DFT results

compound & space group & method & Reuss bulk modulus at 300 K by a learned potential [GPa] \\
\hline
Hf4Al3 & P6/mmm & a learned potential, Reuss's bound at 300 K, on a structure that the potential relaxed and DFT didn't & 119.4 \\
DyCoB4 & Pbam, #55 & a learned potential, Reuss's bound at 300 K, on a structure that the potential relaxed and DFT didn't & 200.8 \\
HfZr4C4 & I4/m, #87 & a learned potential, Reuss's bound at 300 K, on a structure that the potential relaxed and DFT didn't & 192.3 \\
GaTi4N3 & P63/mmc, #194 & a learned potential, Reuss's bound at 300 K, on a structure that the potential relaxed and DFT didn't & 205.8 \\
Na4NiO4 & P-1, #2 & a learned potential, Reuss's bound at 300 K, on a structure that the potential relaxed and DFT didn't & 51.4 \\